Calculated properties

HSE06 on r²SCAN geometries run on amorphous multicomponent oxide with In, Ga and Zn cations in a mole ratio of 1:1:4, O atom (bonded to 4 Zn; 3.86 Å from the defect) at interstitial H (charge -1; as a hydroxyl; nearest metals Zn at 2.2 Å, Zn at 2.7 Å, In at 2.7 Å, Zn at 2.7 Å and Zn at 2.8 Å) (remark: such values missed their lab check; a learned potential made the glass; it may ionize in a larger cell; metals trap two of the electrons, and in HSE06 such forms are almost never as stable as charge +1) finished: ¹⁷O NMR quadrupolar coupling parameter C_Q = -1.60 MHz
LAK on r²SCAN geometries run on amorphous oxide of In and Ga in the atomic ratio 1:1, Ga atom (bonded to 5 O; to 4 O without the defect; 3.21 Å from the defect) at interstitial H (charge -1; as H on metal; nearest metals Ga at 1.5 Å, In at 1.9 Å, In at 3.1 Å, Ga at 3.2 Å and Ga at 3.2 Å) (remark: such values missed their lab check; a learned potential made the glass; usually not the lowest form at this charge; the sign means little, as η is near 1) finished: ⁷¹Ga quadrupolar coupling constant C_Q = 15.3 MHz
HSE06-D3(BJ)//r²SCAN+rVV10 run on Si0.5Ge0.5(100), with OH on each dimer's Si and H on its Ge, on alternate sides of the row, reaction aniline → NHPh* + H* (by N-H scission, opening one of the surface's Si-Ge bonds), cell footprint 1.22 nm² (remark: r2SCAN+rVV10 missed its lab check on barriers; a higher saddle may lie on the way; one random arrangement of the alloy) finished: activation energy Ea referenced to the adsorbed state = 0.95 eV, apparent barrier (transition state vs. separated reactants) = 0.12 eV
r²SCAN+rVV10 run on polar orthorhombic (Pca21) ZrO2 with La on 12.5% of the cation sites and F on 6.25% of the anion sites, stress-free, one quasi-random Zr28La4O60F4 cell, uniform polarization reversal through the tetragonal structure finished: V/N_cation at the transition state = 35.71 Å³, computed E_gap (at the transition state) = 4.48 eV
r²SCAN on r²SCAN+rVV10 geometries run on Cl-terminated Si(100)-(2×1) (one Cl per dimer atom), C atom (in C2H5; bonded to 3 H and C) of reacted GaEt3 (split into C4H10ClGa (with Cl from the slab, with no bond to the surface) and C2H5 (on Si)), θ = 0.85 nm⁻² (remark: other products may be lower) finished: Bader charge on C in the ground state = -0.03 e, net Bader charge of the core-ionized carbon atom, core-hole charge included = -1.10 e, number of electrons gained by the adsorbate on core-hole formation from Bader analysis, which overestimates the charge transfer = 0.19
LAK on r²SCAN geometries run on amorphous oxide of In and Zn in the atomic ratio 1:1, O atom (bonded to 2 In and 2 Zn; 2.72 Å from the defect) at an O vacancy holding two H (charge +2; as one H on metal and a hydroxyl; the missing O was bonded to 2 In and 1 Zn; nearest metals Zn at 1.9 Å, In at 2.0 Å, In at 2.3 Å, In at 3.2 Å and In at 3.4 Å) (remark: such values missed their lab check; a learned potential made the glass; the sign means little, as η is near 1) finished: ¹⁷O NMR quadrupolar coupling parameter C_Q = -0.84 MHz
transition-state theory on HSE06-D3(BJ)//r²SCAN+rVV10 run on Cu2O(100) with 5.6 bridging OH/nm² (model of native copper oxide), reaction O-H* + SiMe3(NMe2) → O-SiMe3* + HNMe2 (SiMe3(NMe2) = (dimethylamino)trimethylsilane), 10 Pa gas pressure, 1.43 nm² cell (remark: r2SCAN+rVV10 missed its lab check on sticking probabilities) finished: activation energy for reaction out of the adsorbed state from the Arrhenius equation at 250 °C = 0.97 eV, decadic logarithm of the rate coefficient in s⁻¹ for reaction out of the adsorbed state at 250 °C = 2.6, log10(k_rev/s⁻¹) at 250 °C = -5.2, lg of the reactive collision probability at the surface at 250 °C = -5.8
GGA-PBEsol run on 3C-SiC in F-43m, In on C's site, charge +2, 3 unpaired electrons (remark: its small supercell probably lowers the symmetry; from a small supercell, whose images affect the defect strongly) finished: isotropic on-site force constant of In = 15.5 eV/Å²
transition-state theory on optB88-vdW//r²SCAN+rVV10 (no better than guessing on published processes) run on bare Cu(111) versus methylated amorphous SiO2 (a model of SiOCH), with 2.8 Si-CH3 and 1.4 OH per nm², initial uptake of triethylaluminium after the inhibitor (dimethylamino)trimethylsilane (100 Pa; a full layer wherever it stays), precursor at 10 Pa (remark: r2SCAN+rVV10 missed its lab check on sticking probabilities; first steps on ideal surfaces, not a film's selectivity; one patch of a glass that a learned potential made; the limits are for a further step that takes 1 s or no time; the slab may have a lower form; this approach missed its lab check on selectivity; uptake on Cu(111) may be too high) finished: log10 uptake-rate ratio, Cu(111) over SiOCH, at 150 °C (lower bound) = 9.7, log10 uptake-rate ratio, Cu(111) over SiOCH, at 250 °C (lower bound) = 8.1, log10 uptake-rate ratio, Cu(111) over SiOCH, at 350 °C (lower bound) = 7.0, upper limit of log10 of the uptake rate on Cu(111) over that on SiOCH at 150 °C = 11.6, upper limit of log10 of the uptake rate on Cu(111) over that on SiOCH at 250 °C = 10.6, upper limit of log10 of the uptake rate on Cu(111) over that on SiOCH at 350 °C = 9.9
DFT-LDA run on wurtzite Al0.83Sc0.17N with Ga on 33.3% of the cation sites, stress-free, one quasi-random Al24Ga16Sc8N48 cell finished: ε⊥(0) relative to c at fixed strain = 9.53, c-axis static dielectric constant, strain-clamped = 11.44
r²SCAN+rVV10//rev-vdW-DF2 run on reaction Al(Me-amd)* → Al* + Me-amd* on Al/Ni-terminated NiAl(110), Me-amd: N,N'-dimethylacetamidinate (remark: this method puts whole depositions too far uphill) finished: surface reaction energy ΔE, each adsorbate in its own cell = 1.29 eV
rev-vdW-DF2 run on decomposition of surface-bound cyclo[C(CH(CH3)2)CH(O)CHC(CH3)CHCH] to adsorbed cyclo[C(CH(CH3)2)CH(O)CHC(CH2)CHCH] and adsorbed H over Ru(0001) (remark: not checked against measurements) finished: surface reaction energy ΔE, each adsorbate in its own cell = -0.63 eV